DFT results

DFT-r2SCAN run on Cu in No. 225, decohesion at a (100) layer of manganese atoms substituting for copper, 3.92 Mn per nm² or 1 per 4 primitive cells of the plane, neutral cell, cut between atomic planes 1.79 Å apart, with Mn in the crystal before cleaving finished: Mn Bader charge = 0.70 e, shortest Mn-Cu interatomic distance = 2.527 Å, local magnetic moment on Mn = 3.81 Bohr magnetons, expansion perpendicular to the sheet = 0.13 Å